Calculations on intermetallic V2RuNiSn2 [I-42d] with r²SCAN yield a density of 7.992 g/cm³, a mean distance to the nearest neighbour of 2.513 Å, a lattice constant a of 5.928 Å, a lattice constant c of 11.80 Å and a mean distance from the V site to its 4 nearest neighbours of 2.564 Å.